Calculated properties

We ran DD-PBE0 on HSE06 geometries on the H<sub>i</sub>–C<sub>Si</sub> center in c-Si (charge 0, spin 1/2, about C3v symmetry, nucleus: C with 1 H at 1.12 Å and 3 Si at 1.97 Å, part of the defect, 3.26 Å from the atom with the most spin) and found that its isotropic ¹³C hyperfine coupling a is 81.8 MHz, its axial ¹³C hyperfine coupling b (A∥ = a + 2b) is 5.90 MHz and its net spin on the atom (in its Voronoi cell) is 0.057 electrons. When SrZrO<sub>3</sub> perovskite (orthorhombic Pnma, pseudocubic axes a ≤ b ≤ c, single domain at 0 K, cell clamped at its zero-stress geometry) is calculated with r2SCAN+rVV10 with PBEsol's Born charges and ε∞, the static permittivity along a is 35.8, the static permittivity along b is 33.7 and the static permittivity along c is 33.7.